DFT results

elementary step Ir(hfac)(CO)2* → Ir(CF3C(O)CC(CF3)O)(CO)2* + H* on CO-precovered Ir(211) (7.7 CO/nm²), 1.82 nm² cell, hfac: hexafluoroacetylacetonate / rev-vdW-DF2 (remark: this method missed its lab check on clean surfaces' barriers) / energy of the transition state relative to the gas-phase reactant 0.10 eV / energy of the transition state less that on the clean surface, both relative to the gas 2.72 eV
amorphous gallium-zinc oxide (1:1 Ga:Zn), O atom (neighbours Zn at 1.87 Å (which has 4 O), Zn at 1.99 Å (4 O), Zn at 2.00 Å (4 O), Zn at 2.28 Å (5 O)), melt-quench model no. 4, without defects, 1 eV smearing, energy calibration from the experimental ZnO peak position / LAK with a full core hole on r2SCAN geometries (remark: not checked against measurements; a learned potential made the glass) / peak cross-section of the O K-edge absorption (1st of 2 peaks) 0.95 Mb / peak cross-section of the O K-edge absorption (2nd of 2 peaks) 0.98 Mb
(101)-oriented alpha-cristobalite SiO2 with 4.9 Q3 Si-OH surface sites per nm², band of the antisymmetric C-H stretch of CH2 bonded to C and O (one mode per cell) at the reacting site after the step O-H* + SiMe3(OEt) → O-SiMe2(OEt)* + CH4, lateral cell size 1.6 nm² / PBEsol (remark: such values missed their lab check in r2SCAN+rVV10; the product may have lower forms) / harmonic wavenumber 2966 cm-1
MoSSe/MoSSe bilayer whose lower layer has its S side up and upper layer its S side down (Se-Mo-S then S-Mo-Se from the bottom), stacked midway between AbA BcB and AbA CaC, compressed along the stacking direction at 1 GPa, stacking written bottom first, anions in caps / rev-vdW-DF2 (remark: not checked against measurements; sensitive to the choice of valence shells) / energy (enthalpy) relative to AbA BcB stacking 24.11 meV per unit cell / interlayer spacing between the facing atomic planes 2.977 Å
a-SiO2 between two TiN(001) contacts (1.7 extra O/nm²), O on N's site (in the electrode's outer plane; nearest its centre are O at 0.0 Å, Ti at 2.1 Å and Ti at 2.2 Å) in a stack / PBEsol on r2SCAN geometries (remark: atoms' shifts narrowly missed their lab check; one small model of the interface) / initial-state N 1s binding-energy shift caused by the defect (mean over 3 atoms 3.0 Å from the defect's centre) 0.03 eV / initial-state O 1s binding-energy shift caused by the defect (one atom 3.0 Å from the defect's centre) -0.01 eV / initial-state O 1s binding-energy shift caused by the defect (one atom 3.2 Å from the defect's centre) 0.06 eV / initial-state Ti 2p binding-energy shift caused by the defect (one atom 3.6 Å from the defect's centre) 0.02 eV
reaction Al(CH3CH(CH2)CH3)2(Me-amd)* → Al(CH3CH(CH2)CH3)2* + Me-amd* on Al-terminated NiAl(100), Me-amd: N,N'-dimethylacetamidinate / harmonic transition-state theory on rev-vdW-DF2 (remark: this method missed its lab check on barriers) / log10 of the forward rate constant in s⁻¹ (200 °C) 8.4 / log10 of the forward rate constant in s⁻¹ (300 °C) 9.4 / log10 of the forward rate constant in s⁻¹ (400 °C) 10.1 / log10 of the backward rate constant in s⁻¹ (300 °C, per site at unit coverages) 5.7 / log10 of the reaction probability per collision from the gas (300 °C) 0.0
clean TiN(100) surface, surface Ti atom (bonded to H and 5 N; 0.1 Å above the adsorbate-free surface's top heavy atom) beside the adsorbed product of the step SiH4 → SiH3* + H*, adsorption density 0.86 nm⁻² / PBEsol ΔSCF on r2SCAN+rVV10 geometries (remark: its lab check passed, but had no case like this; the program warned about the relaxation's electronic state; its calibration, in a metal, may not carry over; the product may have lower forms) / core-level Ti 2p3/2 binding energy (from the Fermi level, calibrated to one measured line) 454.88 eV
alpha-Al2O3 (R-3c), Ca on Al's site next to Ge on Al's site, charge -1, spin 1/2, about C3 symmetry, nucleus: Ca with 6 O at 2.07 to 2.29 Å, part of the defect, 2.88 Å from the atom with the most spin / DD-PBE0 on HSE06 geometries (remark: this charge is never the stable one) / quadrupole coupling eQVzz/h of ⁴³Ca -5.17 MHz / net spin on the atom (in its Voronoi cell) -0.001 electrons
amorphous gallium-zinc oxide (2:1 Ga:Zn), O atom (neighbours Ga at 1.84 Å (which has 4 O), Zn at 1.92 Å (5 O), Zn at 2.02 Å (4 O), Zn at 2.18 Å (4 O)), melt-quench model no. 6, without defects, 1 eV smearing, energy calibration from the experimental ZnO peak position / r2SCAN with a full core hole (remark: such values missed their lab check; a learned potential made the glass) / onset of the O K-edge absorption (where the cross-section reaches 0.25 Mb) 532.43 eV / centroid of the O K-edge absorption (over 528 to 548 eV) 538.95 eV / peak energy of the O K-edge absorption (1st of 5 peaks) 534.1 eV / peak energy of the O K-edge absorption (2nd of 5 peaks) 537.0 eV / peak energy of the O K-edge absorption (3rd of 5 peaks) 538.5 eV / peak energy of the O K-edge absorption (4th of 5 peaks) 542.7 eV
nitrogen on the oxygen site near the interface of a-SiO2 on a-InGaZnO4, 0.8 Å from interface 1 in a-InGaZnO4, coordinated by 1 Ga, 1 In and 1 Si / HISS (remark: one site in one model; a metastable level in HSE06; the glass itself may hold the carrier; the same calculation in HSE06 missed its lab check) / transition level above valence band of amorphous InGaZnO4 (0/-1) 2.79 eV
rhombohedral lanthanum aluminate, Cl–vacancy complex (ClO–VO), minimum-energy geometry along the jump path / r²SCAN (remark: rough, as the host's stress is far from linear; the pair may not be bound; a rival form or path lies close; not checked against measurements) / relaxation volume (charge +3, Fermi level at the valence band top) 16.6 Å³ / relaxation volume (charge +3, Fermi level at the conduction band bottom) 13.7 Å³
gas-phase dissociative ionization e⁻ + Co(CO)2(NO)(SMe2) → Co(CO)2(NO)⁺ + Me2S + 2 e⁻ / PBE0-D3(BJ)//ωB97X-D3(BJ) (remark: not checked against measurements) / thermochemical threshold energy at 0 K 8.73 eV
hafnium silicate (I41/amd), Ni on the Hf site (NiHf), charge -1, spin 3/2, about Cs symmetry, nucleus: O with 1 Si at 1.62 Å, 1 Ni at 1.99 Å and 1 Hf at 2.20 Å, 1.99 Å from the atom with the most spin / PBEsol on HSE06 geometries / isotropic ¹⁷O hyperfine coupling a -26.8 MHz / axial ¹⁷O hyperfine coupling b (A∥ = a + 2b) -5.56 MHz / quadrupole coupling eQVzz/h of ¹⁷O 3.79 MHz / net spin on the atom (in its Voronoi cell) 0.094 electrons
4H-silicon carbide (P63mc), Cu on the Si site (CuSi), 4H structure, h site of the Si sublattice, defect charge -2, 1 unpaired e⁻, 1 × 10^20 defects per cm³, scattering by free carriers omitted, mean over directions / HSE06 (partly with r2SCAN force constants) + T-matrix and Boltzmann transport (remark: the same calculation in r2SCAN missed its lab check on dopants that give free carriers; the defect's scattering is probably a little low; leaves out scattering by the defect's spin or reorientation; rough, as its electronic state depends on the k-points) / lattice thermal conductivity at 200 K 255 W/(m K) / lattice thermal conductivity at 400 K 122 W/(m K) / lattice thermal conductivity at 600 K 85.5 W/(m K)
zirconium carbide (Fm-3m), vacancy-mediated Si diffusion, substitutional on the Zr site, paired with V_Zr / r²SCAN / Bader charge of Si (at the transition state) 2.71 e / magnetic moment of Si (at the transition state) 0 μB / relaxation volume (at the transition state) 6.3 Å³ / shortest Si-C distance (at the transition state) 1.88 Å
F⁻-induced W–O bond scission in the WO3 model cluster WO2(OH)-OWO2OH in water, extra explicit waters: 3, etchant: 1 M, path: new group binds to the metal first / ωB97M-V/C-PCM//B3LYP-D4 (remark: this method missed its lab check; rough, as its top isn't a saddle; the metal has fewer neighbors than in many solids, so may react far more easily than its film; the metal may hold too few waters; ωB97M-V's barriers on metals are below measured ones; forms with a further bridge, which can be much lower, were left out) / Gibbs energy barrier at 25 °C (largest rise from the reactants or any minimum reached first) 26.4 kJ/mol / log10 of the Eyring rate per bond in s⁻¹ (25 °C, 1 mol/L of etchant) 8.2
BP (F-43m) with Be on 6.25% of the B sites (2.7×10²¹ cm⁻³), periodic array of neutral dopants, at the undoped r2SCAN lattice, no spin-orbit coupling / LAK on r2SCAN geometries (remark: not checked against measurements; the Fermi level is uncertain) / Fermi level below the valence band edge 0.505 eV / Fermi level below the conduction band edge 2.170 eV
reaction Co(EtCp)2(g) + 5 CH3CH2OH(g) → Co(s) + 5 CH3CHO(g) + 7 C2H4(g) / RPBE//rev-vdW-DF2 (remark: this method missed its lab check, putting depositions too far uphill) / electronic reaction energy 4.29 eV / reaction free energy with each gas at 1 bar (200 °C) -1.41 eV / reaction free energy with each gas at 1 bar (300 °C) -2.43 eV / reaction free energy with each gas at 1 bar (400 °C) -3.43 eV
hydrogenated amorphous silicon carbide (SiC:H) with 42% H (modelled as Si40C44H60), reaction Si-Si + H2S → Si-SH + H-Si of one molecule with one Si-Si bond, at one 2.47 Å bond picked as typical, with the attacked Si bonded to 3 C and 1 Si, and the leaving Si to 3 C and 1 Si at angles of 101°, 110° and 119° to the bond / r2SCAN+rVV10 (remark: this method missed its lab check on reaction energies; the glass is a bond-switching model) / free energy of reaction (each gas at 1 bar, 25 °C) 1.05 eV / free energy of reaction (each gas at 1 bar, 400 °C) 1.71 eV / free energy of reaction (each gas at 1 bar, 900 °C) 2.54 eV
interstitial H in amorphous In-Ti oxide (In:Ti = 5:1), 155-atom sample no. 4, Fermi level at the conduction band minimum, against ½H2 / r²SCAN (remark: a learned potential made the glass; not checked against measurements) / formation energy at the most stable site (charge +1) -0.89 eV / formation energy at the most stable site (charge -1, counting only the hydride at -1) 0.93 eV
diamond(100)-(2×1) surface whose dimer atoms each carry one F, etch step H(g) → H (on its neighbour C), with the surface's C-C parted (the first reaction of H• near the C-C back bond of (*C)2(*CF)CF), lateral cell area of 1.01 nm² / RPBE//r2SCAN+rVV10 (remark: not checked against measurements) / adsorption energy before reaction (negative if bound) 0.02 eV / reaction energy (from the separated reactants to the product) 0.91 eV
amorphous Ga2O3, Ga atom (bonded to 6 O at 1.94 to 2.10 Å), defect-free, quenched sample 6 / r²SCAN (remark: such values missed their lab check; a learned potential made the glass) / quadrupole coupling C_Q of ⁷¹Ga -8.1 MHz / field-gradient asymmetry η 0.78
clean Ge(001)-2×1, reaction SnH4(g) → SnH3* + H* (dissociative adsorption) at the two atoms of one dimer (bare Ge and bare Ge), 2.56 nm² cell / HSE06-D3(BJ)//r2SCAN+rVV10 (remark: not checked against measurements) / adsorption energy before reaction (negative if bound) -0.62 eV / reaction energy (from the separated reactants to the product) -2.00 eV
cubic Y2O3 (Ia-3), Al on Y's site next to N on O's site, charge -1, on the Y site with 6 O at 2.25 to 2.33 Å, atom: Y with 5 O at 2.16 to 2.44 Å and 1 N at 2.38 Å, 2.4 Å from the defect / HSE06 ΔSCF on r2SCAN geometries (remark: such values missed their lab check, which had only other elements) / core-level Y 3d binding-energy shift (relative to the same site in the perfect crystal) -0.77 eV / core-level Y 3d binding-energy shift (relative to the mean over Y's sites in the perfect crystal) -0.80 eV
hydroxyl-terminated hexagonal La2O3(0001) with a surface OH density of 10.0 nm⁻², reaction O-Ti(NMe2)3* + H2O → O-Ti(NMe2)2(OH)* + HNMe2 (co-reactant's ligand exchange; following O-H* + Ti(NMe2)4 → O-Ti(NMe2)3* + HNMe2; the grafted Ti is bonded to one O and one OH of the surface), 1.20 nm² slab cell / r2SCAN+rVV10 (remark: this method missed its lab check on barriers; the barrier may be largely the molecule's release from another site) / activation barrier (from the adsorbed state) 0.17 eV / transition-state energy (relative to the separated reactants) -0.57 eV / reverse barrier (from the adsorbed products) 0.28 eV / overall barrier (largest rise from any state to a later one, desorption included) 0.23 eV
rupture by HF in an aqueous medium of the silicon-silicon bond in the SiF3-Si(SiH3)2GeH3 cluster used to model SiGe, 3 additional explicit water molecules, 1 M etchant, associative mechanism / PBE0-D3(BJ)/SMD//B3LYP-D4 (remark: this method missed its lab check; in ωB97M-V/SMD it lies below a neighboring minimum, so is no barrier from that side) / Gibbs energy of the first transition state relative to the separated reactants (Si-F forms and H transfer, 25 °C) 30.5 kJ/mol
titanium adatom on gold (111) / transition-state theory on r2SCAN+rVV10 (remark: this method missed its lab check on barriers; the adatom is metastable, as it's lower once it enters or rearranges the surface; only a scale, as the barrier is under 3 kT) / rate per path of hopping in the easiest direction (25 °C) 1e+12 s⁻¹ / rate per path of hopping in the easiest direction (100 °C) 1.2e+12 s⁻¹ / rate per path of hopping in the easiest direction (250 °C) 1.6e+12 s⁻¹ / rate per path of hopping in the easiest direction (400 °C) 1.8e+12 s⁻¹
amorphous In-Ga-Zn oxide (In:Ga:Zn = 10:1:1), O atom (of a hydroxyl; neighbours Ga at 1.94 Å (which has 5 O), In at 2.31 Å (4 O), In at 2.52 Å (6 O); H at 0.992 Å; 0.99 Å from the defect) at interstitial H (charge -1; as a hydroxyl; nearest metals Ga at 2.5 Å, In at 2.7 Å, In at 2.9 Å, In at 2.9 Å and In at 2.9 Å) / r²SCAN (remark: not checked against measurements; a learned potential made the glass; metals trap two of the electrons, and in HSE06 such forms are almost never as stable as charge +1; without the cell's charged background, about 0.2 eV higher per unit of positive charge; with the core hole its sign may differ) / initial-state O 1s binding-energy shift (relative to its element's mean in the defect-free film) 0.10 eV / initial-state O 1s binding-energy shift (relative to the same atom without the defect) -0.04 eV
the aqueous cleavage of the Si-O bond of SiF3-OSiH3 (a cluster model of SiO2) by acid hydrolysis with H3O⁺, 4 further explicit waters, etchant at 1 mol/L, associative path / LC-ωPBE-D3(BJ)/SMD//B3LYP-D4 (remark: this method missed its lab check; the change with temperature is unreliable; probably too high, as the hydronium must stay beside the bond) / log10 of the Eyring rate per bond in s⁻¹ (80 °C, 1 mol/L of etchant) 3.4 / log10 of the Eyring rate per bond in s⁻¹ (160 °C, 1 mol/L of etchant) 3.4
cubic zinc sulfide, Pd on the Zn site (PdZn) / HSE06 / distance from the Pd atom to its nearest neighbour, S (charge -2) 2.30 Å / displacement of the Pd atom from the lattice site (charge -2) 0.73 Å
amorphous indium-zinc oxide (1:2 In:Zn), Zn atom (bonded to 4 O; 2.46 Å from the defect) at an O vacancy holding two H (charge +2; as one H on metal and a hydroxyl; the missing O was bonded to 2 In and 1 Zn; nearest metals Zn at 1.9 Å, In at 2.0 Å, In at 2.0 Å, In at 3.2 Å and Zn at 3.9 Å) / r²SCAN (remark: not checked against measurements; a learned potential made the glass; without the cell's charged background, about 0.2 eV higher per unit of positive charge; with the core hole its sign may differ) / initial-state Zn 1s binding-energy shift (relative to its element's mean in the defect-free film) 0.09 eV / initial-state Zn 1s binding-energy shift (relative to the same atom without the defect) 0.30 eV
Mg in place of one Si atom 5.4 Å below the Sc-terminated ScSi(010) surface, axes c < a < b / BEEF-vdW on rescaled rev-vdW-DF2 geometries (remark: the same calculation in rev-vdW-DF2 missed its lab check on pure metals) / substitution energy (Mg taken from solid Mg, Si returned to solid Si) 2.39 eV